HSE06 predicts that a Si dangling bond (backed by three N) with added S near the interface of SiO2 on Si3N4 (2.0 Å into the amorphous Si3N4 from interface 1) (remark: one site in one model; the glass itself may hold the carrier; a lower structure may be missing; the passivant also bonds to other atoms; this method missed its lab check) has an ε(+1/0) − E_VBM, a-Si3N4 of 0.98 eV. HSE06 gives an N vacancy in the near-interface region of Si3N4 on polar-face GaN (3.9 Å into the GaN from interface 1, the Ga face, (0001), of GaN against Si3N4, at a site bonded to 4 Ga) (remark: one site in one model; this method missed its lab check) an ε(+1/0) − E_VBM, a-Si3N4 of 2.27 eV, a trap level (+1/0) below EC of a-Si3N4 of 2.18 eV, a (0/-1) charge transition level above the VBM of GaN of 3.10 eV, an Ec − E(0/-1), GaN of 0.11 eV, an ε(0/-1) − E_VBM, a-Si3N4 of 2.55 eV and a trap level (0/-1) below EC of a-Si3N4 of 1.90 eV.